HSE06 run on baddeleyite-type hafnium(IV) oxide, Si–Ta defect pair (SiHf–TaHf), lowest-energy configuration for each charge state (remark: its two charges lie on unlike sites or axes; not checked against measurements) finished: trap level Et − Ev (1+/0) = 4.68 eV, pressure dependence of the (+1/0) level above EV, d(ET − EV)/dP = 26 meV/GPa, ∂(E_CBM − ε(+1/0))/∂P = -26 meV/GPa
r2SCAN on HSE06 geometries run on tetragonal SrTiO3 (I4/mcm), Os on Ti's site, charge +3, spin 1/2, about C1 symmetry, nucleus: O with 1 Os at 1.87 Å, 1 Ti at 2.16 Å and 2 Sr at 2.81 to 2.82 Å, 1.87 Å from the atom with the most spin, mean of 2 alike (remark: some of the distortion may be the host's own; the sign means little, as η is near 1) finished: ¹⁷O quadrupole coupling constant = 3.26 MHz
HSE06 run on alpha-aluminum(III) oxide (R-3c), Ru atom occupying an Al lattice site (RuAl), charge +2, spin 3/2, about C3 symmetry, nucleus: Ru with 6 O at 1.89 to 1.96 Å, part of the defect and with the most spin (remark: transition-metal guests' couplings missed their lab check; the orbital term is left out, and may be large) finished: ¹⁰¹Ru HFC tensor eigenvalue with the smallest absolute value = 69.1 MHz, principal component of the ruthenium-101 hyperfine interaction with the second-largest magnitude = 69.9 MHz, principal ¹⁰¹Ru hyperfine coupling constant (largest in magnitude) = 69.9 MHz, core-polarisation contribution to A_iso(Ru-101) = 20.7 MHz
HISS run on wurtzite AlN (P63mc), Be on Al's site next to a vacancy of N, net spin 1 μB at charge +1 and 0 μB at charge 0 finished: mass-weighted lattice relaxation ΔQ between the +1 and 0 charge states = 2.41 amu^½ Å, max. atomic displacement, +1/0 = 0.35 Å
HSE06 ΔSCF run on amorphous Al2O3 layer on beta-Ga2O3(-201), O atom (bonded to 3 Al at 1.78 to 1.93 Å; 2.3 Å from the defect's centre; 4.6 Å into the amorphous Al2O3 from the other interface) at an O vacancy (charge 0; 5.4 Å into the amorphous Al2O3 from the interface) in a stack (remark: atoms' shifts narrowly missed their lab check; one small model of the interface; the glass has partly ordered; includes this model's interface dipole) finished: O 1s XPS binding-energy shift relative to the mean peak position in defect-free β-Ga2O3 = -0.57 eV
PBEsol run on Ir (Fm-3m), Cu on Ir's site at the 1/2⟨110⟩ 60° dislocation, Burgers vector 1/2⟨110⟩, line along ⟨110⟩, glide plane (111), one defect per 8.1 Å of line finished: distance of the lowest-energy site from the dislocation core centre = 1.6 Å
r²SCAN run on hexagonal Ta2AlC (P6_3/mmc), Cl in an interstitial position (Cl_i), p(HCl) = p(H2) = 1 bar, assuming no compound formation (remark: not checked against measurements) finished: log10 of the chlorine solubility (atoms per host atom) at 100 °C = -48.0, log10 of the chlorine solubility (atoms per host atom) at 400 °C = -29.2, log10 of the chlorine solubility (atoms per host atom) at 800 °C = -20.3
HSE06 run on hafnium zirconate (Pc), Sc–vacancy defect pair (ScHf–VO), at an O site coordinated by 2 Hf and 1 Zr (mean distance 2.11 Å), magnetic moment 1 μB in charge state -2 and 0 μB in charge state -3, metastable configuration in charge state -2 (remark: the pair isn't bound at some charges; such barriers missed their lab check, and real ones can be far lower) finished: Eb,n (classical, CC diagram, q = -2 before capture) = 0.08 eV, Marcus electron-capture barrier, q = -2 = 0.04 eV
RPBE on rescaled r2SCAN geometries run on cubic cobalt disilicide (Fm-3m), decohesion at a (111) layer of fluorine atoms substituting for silicon, C1 fluorite type, F density 2.05 nm⁻² (1/4 planar primitive cells), cell kept neutral, split between atomic planes 1.53 Å apart, Si as the outermost layer on each side (remark: not checked against measurements) finished: change in relaxed work of separation per F atom (bulk-to-surface segregation energy, negative if embrittling) = -1.70 eV, relative change in relaxed W_sep vs. the pure crystal = -20.6 %, relaxed work of separation W_sep (both surfaces combined) = 2.08 J/m²
r2SCAN+rVV10//rev-vdW-DF2 run on acetylacetonate species Rh(C2H4)(acac) adsorbed on the (100) face of rhodium, acac: acetylacetonate (remark: the same calculation in rev-vdW-DF2 missed its lab check) finished: ΔE_form (ref. Rh(s), CH4(g), H2O(g), H2(g)) = 5.52 eV
DD-RSH-CAM run on 1T-hafnium(IV) sulfide, Ba atom occupying a Hf lattice site (BaHf) finished: highest stable charge state = 2 e
HISS run on C-on-O substitutional defect near the amorphous Al2O3/amorphous InGa3Zn2O8 heterointerface, a-InGa3Zn2O8 side of interface 1, d = 1.0 Å (remark: one site in one model; a metastable level in HSE06; the glass itself may hold the carrier; a nearby site is lower; a lower state of another sort isn't counted; includes a wider rearrangement of the stack; an unsure charge correction; the same calculation in HSE06 missed its lab check) finished: thermodynamic charge-state transition energy (+4/+3) measured from the valence band top of amorphous InGa3Zn2O8 = 3.22 eV
B3LYP-D4/C-PCM run on the first transition state in the aqueous cleavage of the Si-O bond of Si(OSiH3)F2-OSiH3 (a cluster model of SiO2) by F⁻, 1 further explicit water, etchant at 1 mol/L, associative path; at this point: Si-F forms finished: d(Si–O) for the bond to the leaving group = 1.589 Å, modulus of the imaginary frequency ωi = 54 cm-1, silicon–fluorine separation along the forming bond = 3.147 Å, angle θ between the incipient bond and the bond to the leaving group (LG) = 76 °
PBEsol run on Sn-doped wurtzite Zn0.67Mg0.33O with Sn on 4.17% of cation sites and charge-compensating vacancies on 4.17% of cation sites, stress-free, one Zn28Mg16Sn2O48 SQS, homogeneous ferroelectric reversal along the path through the layered-hexagonal nonpolar reference (remark: the same calculation in r2SCAN+rVV10 missed its lab check; real films switch at far lower fields) finished: intrinsic coercive field from max. dE/dP along the path, forward switching = 5.2 MV/cm, ideal coercive field from the steepest point of the switching energy profile, backward = 6.8 MV/cm
r2SCAN+rVV10 run on (0001) surface of β-Si3N4 bearing 6.0 NH2 and 6.0 NH per square nanometer, band of the antisymmetric N-H stretch of weakly hydrogen-bonded NH2 bonded to Si (5 modes per cell) at the reacting site before the step N-MoF5* + NH3 → N-MoF4(NH2)* + HF (earlier: MoF6 binds at N-H and loses F as HF; one surface proton had also moved), supercell cross-section 1.5 nm² (remark: such values missed their lab check in r2SCAN+rVV10) finished: min. harmonic freq. in the band = 3587 cm-1, highest harmonic frequency in the band = 3631 cm-1
G0W0@ωB97X-D3(BJ)//ωB97X-D3(BJ) run on gaseous InMe(acac), name: (acetylacetonato)(methyl)indium (remark: not checked against measurements) finished: binding energy of occupied level 7, counted from the highest, with levels of like energy grouped = 11.8 eV, binding energy of occupied level 8, counted from the highest, with levels of like energy grouped = 12.4 eV, binding energy of occupied level 9, counted from the highest, with levels of like energy grouped = 13.1 eV, binding energy of occupied level 10, counted from the highest, with levels of like energy grouped = 13.6 eV, binding energy of occupied level 11, counted from the highest, with levels of like energy grouped = 13.7 eV, binding energy of occupied level 12, counted from the highest, with levels of like energy grouped = 14.3 eV
r²SCAN run on an extra Mg atom in borophosphosilicate glass with three B and two P to 14 Si, charge 0, mean over cells (remark: the glass is a bond-switching model) finished: Bader charge of Mg in the initial state of the migration = 1.78 e, total magnetic moment in the initial state of migration = 0.0 μ_B, Mg nearest-neighbor distance before migration = 1.89 Å, host strain energy at the start of the migration path = 7.41 eV
HISS run on 4H-carborundum, Mg–Ti defect pair (MgSi–TiSi), hk configuration on Si sites, total magnetic moment 3 μ_B for q = +1 and 2 μ_B for q = 0 (remark: the spin is unsure; the pair isn't bound at some charges; such values missed their lab check) finished: emission FWHM at 0 K for electron capture in charge state +1 = 0.30 eV
RPBE on r2SCAN+rVV10 geometries run on a shorted capacitor of tetragonal (P42/nmc) ZrO2 (100) between Rh(110) electrodes, 8 cation planes thick, clamped to the polar phase's lattice, pseudocubic indices, fourfold axis in the plane along the polar phase's long axis, fcc Rh strained to fit the film, abrupt single-domain model (remark: not checked against measurements) finished: magnitude of the out-of-plane electric field in the film = 0.0 MV/cm
harmonic transition-state theory on optB88-vdW//rev-vdW-DF2 run on the reaction Ti(CH3)Cl3* → Ti(CH2)Cl3* + H* on Al-terminated Al3Ti(110) (remark: the same calculation in rev-vdW-DF2 missed its lab check on barriers) finished: decadic logarithm of the forward rate coefficient in s⁻¹ at 200 °C = 0.6, decadic logarithm of the forward rate coefficient in s⁻¹ at 300 °C = 2.8, decadic logarithm of the forward rate coefficient in s⁻¹ at 400 °C = 4.3, log10 of the reverse rate coefficient in s⁻¹ per surface site at 300 °C, for unit coverages of the reacting species = 5.7, log10 of the reaction probability per gas-surface collision at 300 °C = 0.0
r²SCAN run on Sb substituting for Si at the coincidence interface of Si-terminated NiSi2(111) with O-terminated α-quartz SiO2(0001), substituting for Si 1.5 Å from the interface plane, one solute atom per 0.88 nm², matched at 7:4 surface cells, rotated by 19.1°, SiO2 strained by 2.4% and 2.4% (remark: not checked against measurements; an idealized interface, with no sites tried inside the SiO2; the partner has distorted) finished: segregation energy E_seg (zero: solute substituting in bulk NiSi2, negative: bound) = -1.63 eV
r2SCAN+rVV10 run on one Ne atom on a free-standing hexagonal BN monolayer with two adjacent atoms missing, at the in-pore minimum finished: hole widening, mean in-plane move of the nearest B atoms away from the penetrating species = 0.00 Å
r²SCAN run on Ru (P63/mmc), ordered alloy with Ni on 1 of 16 Ru sites, neutral Ru15Ni cell of symmetry P-6m2, in tension along [0001], other stresses relaxed (remark: run without spin, though a magnetic state lies lower at the highest stress) finished: ε_trans (⊥ load, ⊥ [2-1-10]) at ε_axial = +10.8% = -2.0 %, ε_trans (⊥ load, ⊥ [2-1-10]) at ε_axial = +12.5% = -2.4 %, ε_trans (⊥ load, ⊥ [2-1-10]) at ε_axial = +15% = -2.8 %
r2SCAN on r2SCAN+rVV10 geometries run on polar o-phase (Pca21) ZrO2 (111) film with 6 layers of metal ions and vacuum on both sides, polar axis c, with 1 × (OH⁻ added on the positive face and H⁺ added on the negative face), doped with 1 Ge for Zr per 46 Å² cell, dopants in the outermost cation layer at the polarization's negative face (remark: not checked against measurements; includes a lasting rearrangement of the host; sensitive to the arrangement of H) finished: doping-induced shift of the vacuum level at the positive polar face relative to that at the negative polar face = -0.22 eV